V_Si near the fully strained Si0.5Ge0.5/Si(001) heterointerface (4.8 Å into the Si from interface 1, at a site bonded to 4 Si) was studied in HISS (remark: one site in one model; the same calculation in HSE06 missed its lab check), where its transition level above valence band of Si0.5Ge0.5 (0/-1) equals 0.36 eV and its transition level above valence band of Si0.5Ge0.5 (-1/-2) equals 0.62 eV. Within DFT (r2SCAN), a near-interface V_Si at SiO2/relaxed Si0.5Ge0.5(001) (1.8 Å into the Si0.5Ge0.5 from interface 2, at a site bonded to 1 Ge + 1 O + 2 Si) (remark: one site in one model; one charge is only metastable; the defect moves or rebonds away from this site; includes a wider rearrangement of the stack; not converged with the cell's size; the same calculation in HSE06 missed its lab check) is found to have a transition level above valence band of Si0.5Ge0.5 (+1/0) of -0.28 eV.